Compound & Space group & System & Method & Remark & Result \\
\hline
amorphous In-Ga oxide (In:Ga = 2:1) & - & O atom (bonded to 3 In and 1 Ga; 2.69 Å from the defect) at an O vacancy (charge 0; the missing O was bonded to 4 In; nearest metals In at 1.9 Å, In at 2.1 Å, In at 2.2 Å, In at 2.6 Å and In at 3.6 Å) & DFT-r2SCAN & such values missed their lab check; a learned potential made the glass; it may ionize in a larger cell & nuclear quadrupole coupling constant C_Q of ¹⁷O 2.99 MHz; EFG tensor asymmetry 0.22 \\
palladium ad-atom on a free-standing InSe sheet one layer thick & - & - & r2SCAN+rVV10+SOC & such values missed their lab check & (0/+1) donor level above the valence band -0.17 eV; (0/+1) donor level below the conduction band 2.22 eV; CTL (+1/0) w.r.t. vacuum -6.41 eV; (-1/0) acceptor level above the valence band 2.40 eV; (-1/0) acceptor level below the conduction band -0.35 eV; CTL (0/-1) w.r.t. vacuum -3.84 eV \\
NiSi & Pnma & free-standing 0.84 nm thick (001) film, 12 atomic layers, both faces Si-terminated and cut 0.59 Å above the next Ni layer, with 5.9 F atoms/nm² adsorbed in an ordered layer on the top face, 300 K, current along [010] & DFT-r2SCAN & not checked against measurements & ballistic conductance normalised to width 5.79 G₀/nm; ballistic electrical conductance divided by cross-section area 0.537 ×10¹⁵ S/m²; bulk-normalized ballistic conductance per area 0.948; relative conductivity σ/σ$_{bulk}$ (constant-τ approximation, same τ for both) 0.768 \\
Σ25 (534)[11-2] symmetric tilt grain boundary in fcc Ir & - & - & r2SCAN + Landauer transport & this method missed its lab check; may not be converged & RA 0.587 fΩ m²; ⟨R⟩, average electron reflection probability 53.2 %; Landauer conductance divided by cross-sectional area 0.9064 ×10¹⁵ S/m² \\
anatase-phase TiO$_{2}$ in which 1 Al and 1 V replace Ti atoms in a cell of 16 formula units & - & most stable configuration found, fully relaxed cell, P1 symmetry & r2SCAN+rVV10 & not checked against measurements & ECN of V 5.3; maximum displacement of vanadium atoms from their ideal sites 0.20 Å; average bond length d$_{av}$ of Al 1.912 Å; shortest Al bond length 1.883 Å; ECN of Al 5.9; maximum displacement of aluminum atoms from their ideal sites 0.03 Å \\
B at the (10-12)[1-210] symmetric tilt grain boundary in hcp Ru & - & interstitial, 1.46 solute atoms per nm² & r2SCAN + Landauer transport & this method missed its lab check on pure metals' clean boundaries; may not be converged & increase in resistance-area product over the clean boundary -0.015 fΩ m²; RA 0.529 fΩ m²; ⟨R⟩, average electron reflection probability 47.9 %; Landauer conductance divided by cross-sectional area 0.9067 ×10¹⁵ S/m² \\
Si-substituted ZnO (P63mc, Zn-site dopant fraction 6.25%, dopant concentration 2.6×10²¹ cm⁻³) & - & periodic dopants in the neutral charge state, lattice vectors of the r2SCAN-relaxed undoped host, spin-orbit effects omitted & DFT-r2SCAN & the same calculation in HSE06 missed its lab check; the Fermi level is uncertain & Fermi level with the valence band maximum set to zero 3.225 eV; doping-induced increase in optical bandgap 2.338 eV \\
gas-phase dissociation ZrCl3(OPh) → ZrCl3 + OPh & - & - & ωB97M-V//ωB97X-D3(BJ) & not checked against measurements & D_0 4.18 eV \\